DFT results

Crystal & Space group & System & Functional & Remark & Conduction band minimum below the vacuum level [eV] \\
\hline
AlGaSrS$_4$ & No. 125 & (100)-oriented surface, 11.0 Å slab & TM & - & 3.40 \\
ordered In$_{0.5}$Al$_{0.5}$N & No. 33 & (100)-oriented surface, 8.6 Å slab & TPSS & - & 4.09 \\
Mg2C3 & Pnnm & (100) surface, 7.9 Å film & LDA & - & 3.97 \\
FeSO4 & Pmn21 & (100) surface, 11.9 Å film & r²SCAN & not the ground state & 4.22 \\
SrLaAgSTe2 & Cmcm & (010) surface, 7.2 Å film & r2SCAN+D3(BJ)-ATM & - & 2.69 \\
magnesium cyanamide & No. 166 & (10-10)-oriented surface, 5.6 Å slab & GGA-PBEsol & doubtful: the cells may differ in a second way, such as a distortion that only some of them made, so their differences needn't come from the stated change & 4.07 \\
AgLaSrSe$_3$ & No. 11 & (100)-oriented surface, 22.9 Å slab & WC & - & 3.79 \\
Y2Se3 & C2/c & (010) surface, 18.0 Å film & mBEEF & - & 3.70 \\
cobalt phosphoselenide & No. 29 & (100)-oriented surface, 11.0 Å slab & GGA-PBEsol & - & 4.88 \\
ordered HfSe$_{1.25}$Te$_{0.75}$ & No. 6 & sheet, layer number N = 1 & r2SCAN+D3(BJ) & - & 4.91 \\
Al$_2$InAs$_3$ & No. 9 & (010)-oriented surface, 12.3 Å slab & r²SCAN & - & 3.97 \\
NaTaOCl4 & C2/m & sheet, 1 layer & MVS & - & 4.85 \\
RbCl2 & I4/mmm & (100) surface, 11.2 Å film & TASK & - & 3.20 \\
AlGa$_2$N$_2$P & No. 44 & (100)-oriented surface, 8.5 Å slab & HISS & - & 3.25 \\
ordered Mg$_{0.4}$Zn$_{0.6}$Se$_{0.4}$Te$_{0.6}$ & No. 160 & (11-20)-oriented surface, 8.5 Å slab & r²SCAN & - & 3.31 \\
LiInSi2O6 & C2/c & (001) surface, 7.6 Å film & HSE12 & - & 3.58 \\
RhSnTe & P21/c & (100) surface, 11.8 Å film & r2SCAN+rVV10 & - & 4.90 \\
Rb4SeTe & R-3m & (11-20) surface, 5.8 Å film & r²SCAN & - & 1.29 \\
Pt$_2$SnSe$_6$ & No. 162 & sheet, 2-layer stack & mBEEF & - & 4.51 \\
Zn$_2$BeMgO$_4$ & No. 121 & (100)-oriented surface, 8.8 Å slab & GGA-PBEsol & - & 5.41 \\
CuSn2GaO4 & C2/m & (100) surface, 5.6 Å film & HISS & - & 2.26 \\
Ag2GeS2Se & Cmc21 & (110) surface, 18.0 Å film & LDA & - & 4.96 \\
SnZrHfS$_6$ & - & sheet & GGA-PBEsol & - & 5.89 \\
ordered Sb$_2$SSe$_{0.5}$Te$_{1.5}$ & No. 8 & sheet, 2-layer stack & GAM & doubtful & 5.72 \\
ferrous pyrophosphate & No. 12 & (010)-oriented surface, 11.9 Å slab & r2SCAN+rVV10 & doubtful: the cells may differ in a second way, such as a distortion that only some of them made, so their differences needn't come from the stated change & 3.43 \\
AlRhCl$_6$ & - & sheet & r²SCAN & - & 4.88 \\
ordered PbS$_{0.4}$Se$_{0.6}$ & No. 71 & (100)-oriented surface, 8.5 Å slab & HSEsol & - & 3.43 \\
CaCs$_2$ClI$_3$ & No. 71 & (010)-oriented surface, 12.1 Å slab & r²SCAN & - & 1.26 \\
gallium monoxide & No. 71 & (010)-oriented surface, 9.9 Å slab & GGA-PBEsol & - & 3.40 \\
lutetium pyrogermanate & No. 12 & (110)-oriented surface, 10.7 Å slab & r²SCAN & - & 2.89 \\
zinc metastannate & No. 30 & (010)-oriented surface, 11.7 Å slab & r²SCAN & - & 4.70 \\
AgMgCl$_3$ & No. 11 & (010)-oriented surface, 13.0 Å slab & r²SCAN & - & 3.30 \\